r2SCAN predicts that Cu4In2Sn in R-3m (remark: doubtful: it includes the strain energy of another functional's geometry) has a ΔEf of 0.22 eV per atom. r2SCAN predicts that tetragonal Mo5Mn3 in #123 (remark: doubtful) has a ΔEf of 0.18 eV per atom.